| formula | space group | system | theory | result |
|---|---|---|---|---|
| In0.117Al0.883N | P63mc | random substitutional alloy | r2SCAN | alloy formation energy relative to the end members 29.4 meV/atom; symmetric Margules parameter W 0.572 eV per shared site; D_calc 3.89 g/cm3; excess volume over the linear Vegard interpolation between end members -0.1 % |
| Ca0.75Tm0.25Ni2Ge2 | I4/mmm | random substitutional alloy | r2SCAN | alloy formation energy relative to the end members 3.0 meV/atom; symmetric Margules parameter W 0.081 eV per shared site; D_calc 6.90 g/cm3; excess volume over the linear Vegard interpolation between end members -0.1 % |
| GdAl0.875Ga0.125O3 | Pnma | random substitutional alloy | r2SCAN | alloy formation energy relative to the end members 3.2 meV/atom; symmetric Margules parameter W 0.145 eV per shared site; spin magnetisation per atom 0.00 Bohr magnetons per atom; D_calc 7.53 g/cm3; excess volume over the linear Vegard interpolation between end members 0.1 % |
| NbS0.75Se2.25 | P21/m | random substitutional alloy | r2SCAN+rVV10 | alloy formation energy relative to the end members 8.3 meV/atom; symmetric Margules parameter W 0.059 eV per shared site; D_calc 5.80 g/cm3; excess volume over the linear Vegard interpolation between end members 0.4 % |
| RhIn0.75Mn0.25 | Pm-3m | random substitutional alloy | r2SCAN | alloy formation energy relative to the end members -33.8 meV/atom; symmetric Margules parameter W -0.360 eV per shared site; D_calc 10.6 g/cm3; excess volume over the linear Vegard interpolation between end members 0.5 % |
| Ba0.476Pb0.524TiO3 | P4mm | random alloy | r2SCAN | alloy formation energy relative to the end members 3.9 meV/atom; symmetric Margules parameter W 0.078 eV per shared site; D_calc 6.90 g/cm3; excess volume over the linear Vegard interpolation between end members -1.1 % |
| Zr0.875Ru0.125O2 | P21/c | random alloy | r2SCAN | alloy formation energy relative to the end members 45.2 meV/atom; symmetric Margules parameter W 1.240 eV per shared site; spin magnetisation per atom 0.00 Bohr magnetons per atom; D_calc 5.89 g/cm3; excess volume over the linear Vegard interpolation between end members 0.8 % |
| Zn0.25Mg0.75GeP2 | I-42d | random substitutional alloy | r2SCAN | alloy formation energy relative to the end members 8.7 meV/atom; symmetric Margules parameter W 0.185 eV per shared site; D_calc 3.26 g/cm3; excess volume over the linear Vegard interpolation between end members 0.0 % |